DFT results

KCsS in R-3m, no. 166 | mBEEF | E_form: -1.21 eV per atom